{"formula": "HfO2(-111) (monoclinic, clean surface)", "case": "surface O atom (bonded to 2 Hf, and to Si of the adsorbate; 0.1 Å above the adsorbate-free surface's top heavy atom) beside the adsorbed product of the step SiH(NMe2)3 → SiH(NMe2)2* + NMe2*, adsorbate coverage of 0.76 per nm²", "xc": "HSE06 ΔSCF on r²SCAN+rVV10 geometries", "remark": "its lab check passed, but had no case like this; the product may have lower forms", "binding energy E_b of the oxygen 1s level with respect to the vacuum level of the surface without adsorbates (calibrated to one measured line) [eV]": 536.62, "O 1s BE shift from the substrate signal [eV]": 1.14}
{"formula": "SiO2 (amorphous, 4.1 surface OH per nm²)", "case": "O atom (in C2H7O2Si; bonded to H and Si; donating an H bond to O) of the adsorbed product of the step O-SiMe(OMe)2* + H2O → O-SiMe(OH)(OMe)* + MeOH (earlier: SiMe(OMe)3 binds at O-H and loses OMe as MeOH), adsorbate coverage of 0.69 per nm²", "xc": "r²SCAN ΔSCF on r²SCAN+rVV10 geometries", "remark": "its lab check passed, but had no case like this; one small patch, and a learned potential made the glass; the surface is metastable, as it has a lower form; the product may have lower forms", "binding energy E_b of the oxygen 1s level with respect to the vacuum level of the surface without adsorbates (calibrated to one measured line) [eV]": 537.93, "O 1s BE shift from the substrate signal [eV]": -0.27, "initial-state term of ΔE_B(O 1s) relative to the substrate line [eV]": -0.76, "O 1s core-level shift from the substrate line (final-state part only) [eV]": 0.49}
{"formula": "hydroxylated wurtzite ZnO(0001), with 5.6 bridging OH per nm²", "case": "surface O atom (bonded to Zn, and to Sn of the adsorbate; accepting an H bond from O; 0.5 Å above the adsorbate-free surface's top heavy atom) beside the adsorbed product of the step O-Sn(iPr)(NMe2)2* + H2O → O-Sn(iPr)(NMe2)(OH)* + HNMe2 (earlier: Sn(iPr)(NMe2)3 binds at O-H and loses NMe2 as HNMe2), coverage 0.92 per nm²", "xc": "r²SCAN ΔSCF on r²SCAN+rVV10 geometries", "remark": "its lab check passed, but had no case like this; the slab has an unscreened polarization field; the slab's own field lowers the top's lines by roughly 0.2 eV against the substrate's; the product may have lower forms", "binding energy E_b of the oxygen 1s level with respect to the vacuum level of the surface without adsorbates (calibrated to one measured line) [eV]": 532.16, "O 1s BE shift from the substrate signal [eV]": -1.11, "initial-state term of ΔE_B(O 1s) relative to the substrate line [eV]": -1.18}
{"formula": "Al2O3 (amorphous, 7.2 surface OH per nm²)", "case": "surface O atom (bonded to H and 2 Al, and to Hf of the adsorbate; donating an H bond to O; 1.3 Å below the adsorbate-free surface's top heavy atom) beside intact adsorbed Hf(OtBu)4, adsorbate coverage of 0.45 per nm²", "xc": "PBEsol ΔSCF on r²SCAN+rVV10 geometries", "remark": "its lab check passed, but had no case like this; one small patch, and a learned potential made the glass; the surface is metastable, as it has a lower form; partly dissociated, with a bond stretched by over 18%; a bond of the surface opens", "binding energy E_b of the oxygen 1s level with respect to the vacuum level of the surface without adsorbates (calibrated to one measured line) [eV]": 537.20, "O 1s BE shift from the substrate signal [eV]": 1.16}
{"formula": "hydroxylated β-Ga2O3(010) surface with 5.8 terminal and 5.8 bridging OH groups per nm²", "case": "surface O atom (bonded to 2 Ga, and to Ga of the adsorbate; 1.7 Å below the adsorbate-free surface's top heavy atom) beside the adsorbed product of the step O-GaEt2* + O3 → O-GaEt(CH2CH2-OOOH)* (earlier: GaEt3 binds at O-H and loses Et as C2H6), adsorbate coverage of 0.73 per nm²", "xc": "HSE06 ΔSCF on r²SCAN+rVV10 geometries", "remark": "its lab check passed, but had no case like this; the product may have lower forms", "binding energy E_b of the oxygen 1s level with respect to the vacuum level of the surface without adsorbates (calibrated to one measured line) [eV]": 535.88, "O 1s BE shift from the substrate signal [eV]": 0.12}
{"formula": "hydroxylated (-111) face of monoclinic-phase ZrO2 bearing 4.5 bridging OH groups per square nanometer", "case": "surface O atom (bonded to 3 Zr, and to Hf of the adsorbate; 0.8 Å below the adsorbate-free surface's top heavy atom) beside intact adsorbed Hf(NMe2)4, adsorbate coverage of 0.75 per nm²", "xc": "PBEsol ΔSCF on r²SCAN+rVV10 geometries", "remark": "its lab check passed, but had no case like this; a bond of the surface opens", "binding energy E_b of the oxygen 1s level with respect to the vacuum level of the surface without adsorbates (calibrated to one measured line) [eV]": 534.78, "O 1s BE shift from the substrate signal [eV]": -0.05}